When a freestanding anatase (I41/amd) TiO2 (110) slab with 18 cation layers (uncovered surfaces) is calculated with PBEsol on r2SCAN+rVV10 geometries (remark: not checked against measurements; these methods wrongly put other TiO2 phases below rutile), the energy relative to the bulk rutile (P42/mnm) phase is 147.6 meV per cation and the energy of the crystal that it was cut from relative to the bulk rutile (P42/mnm) phase is -63.4 meV per cation.